Simulation summary

orthorhombic Y2Cu2O5 in Pnma, #62 by r²SCAN+U -> bulk modulus 117 GPa